DFT results

strontium palladium silver phosphide Sr2PdAgP2 (space group No. 187) by PET-OMat-S (machine-learned potential) -> shear modulus (Hill average) 28.67 GPa, Young's modulus (Hill average) 74.56 GPa, elastic constant C11 122.4 GPa, elastic constant C12 66.43 GPa, elastic constant C13 33.03 GPa, elastic constant C33 78.32 GPa
Pb5S4Se (space group I4/mmm) by PET-OMAD-S (machine-learned potential) -> shear modulus (Hill average) 24.45 GPa, Young's modulus (Hill average) 63.51 GPa, elastic constant C11 85.16 GPa, elastic constant C12 61.07 GPa, elastic constant C13 11.67 GPa, elastic constant C33 134.1 GPa
TaNb3 intermetallic (space group No. 10) by PET-MAD-S 1.6 (machine-learned potential) -> shear modulus (Hill average) 17.52 GPa, Young's modulus (Hill average) 49.92 GPa, Poisson's ratio (Hill average) 0.425, longitudinal speed of sound in a polycrystal 3.581 km/s, transverse speed of sound in a polycrystal 1.294 km/s, elastic Debye temperature 166.2 K
HfTa3Ti6Ir2 intermetallic (space group No. 160) by MACE-MPA-0 (machine-learned potential) -> shear modulus (Hill average) 54.58 GPa, Young's modulus (Hill average) 145.6 GPa, highest zone-centre vibration of the computed cell 231.0 cm⁻¹, energy of mixing from Ta2Ti3Ir and Hf2Ti3Ir in the R-3m structure -4.451 meV/atom, Poisson's ratio (Hill average) 0.334, longitudinal speed of sound in a polycrystal 4.410 km/s
MgCdSn2As4 (space group I-4) by PET-OMat-S (machine-learned potential) -> shear modulus (Hill average) 21.09 GPa, Young's modulus (Hill average) 54.71 GPa, elastic constant C11 62.75 GPa, elastic constant C12 35.87 GPa, elastic constant C13 36.31 GPa, elastic constant C33 61.63 GPa
TaNb3V intermetallic (space group No. 8) by PET-MAD-S 1.6 (machine-learned potential) -> shear modulus (Hill average) 23.49 GPa, Young's modulus (Hill average) 66.44 GPa, highest zone-centre vibration of the computed cell 193.2 cm⁻¹, energy of mixing from TaNb4 and TaV4 in the I4/m structure 17.46 meV/atom, Poisson's ratio (Hill average) 0.414, longitudinal speed of sound in a polycrystal 4.049 km/s
NaSrSCl (space group No. 160) by PBEsol -> shear modulus (Hill average) 14.81 GPa, Young's modulus (Hill average) 37.70 GPa, elastic constant C11 59.42 GPa, elastic constant C12 19.96 GPa, elastic constant C13 16.09 GPa
Li2CaTiO4 (space group I-42m) by MACE-MPA-0 (machine-learned potential) -> shear modulus (Hill average) 25.48 GPa, Young's modulus (Hill average) 68.12 GPa, elastic constant C11 191.1 GPa, elastic constant C12 45.46 GPa, elastic constant C13 57.23 GPa, elastic constant C33 55.09 GPa
Sn2GeSi (space group No. 5) by PET-OMat-S (machine-learned potential) -> shear modulus (Hill average) 31.78 GPa, Young's modulus (Hill average) 78.45 GPa, Poisson's ratio (Hill average) 0.234, Vickers hardness (empirical estimate) 4.798 GPa, longitudinal speed of sound in a polycrystal 4.320 km/s, transverse speed of sound in a polycrystal 2.544 km/s
CsScS2 (space group P63/mmc) by PBEsol -> shear modulus (Hill average) 30.76 GPa, Young's modulus (Hill average) 76.80 GPa, elastic constant C11 87.90 GPa, elastic constant C12 30.27 GPa, elastic constant C13 28.15 GPa
NaCuHgSnS4 (space group No. 82) by PBEsol -> shear modulus (Hill average) 15.13 GPa, Young's modulus (Hill average) 41.41 GPa, elastic constant C11 66.39 GPa, elastic constant C12 46.17 GPa, elastic constant C13 46.80 GPa
strontium zinc phosphide SrZn2P2 (space group No. 164) by PBEsol -> shear modulus (Hill average) 44.41 GPa, Young's modulus (Hill average) 110.2 GPa, elastic constant C11 147.0 GPa, elastic constant C12 35.53 GPa, elastic constant C13 35.65 GPa
Rb2AgBr3Cl (space group Amm2) by MACE-MPA-0 (machine-learned potential) -> shear modulus (Hill average) 5.33 GPa, Young's modulus (Hill average) 13.16 GPa, Poisson's ratio (Hill average) 0.234, longitudinal speed of sound in a polycrystal 2.163 km/s, transverse speed of sound in a polycrystal 1.275 km/s, elastic Debye temperature 123.0 K
scandium platinum bismuth antimonide Sc4Pt4Bi3Sb (space group No. 215) by PBEsol -> shear modulus (Hill average) 49.51 GPa, Young's modulus (Hill average) 129.8 GPa, highest zone-centre vibration of the computed cell 238.0 cm⁻¹, energy of mixing from ScPtSb and ScPtBi in the F-43m structure 1.102 meV/atom, Poisson's ratio (Hill average) 0.310, longitudinal speed of sound in a polycrystal 4.092 km/s
cadmium zinc oxide CdZn3O4 (space group No. 160) by Hartree-Fock -> shear modulus (Hill average) 44.73 GPa, Young's modulus (Hill average) 120.8 GPa, elastic constant C11 208.6 GPa, elastic constant C12 96.11 GPa, elastic constant C13 85.53 GPa
barium radium selenide BaRaSe2 (space group No. 123), 1 + 1 superlattice by PBEsol -> shear modulus (Hill average) 21.36 GPa, Young's modulus (Hill average) 54.13 GPa, Poisson's ratio (Hill average) 0.267, longitudinal speed of sound in a polycrystal 3.382 km/s, transverse speed of sound in a polycrystal 1.906 km/s, elastic Debye temperature 189.8 K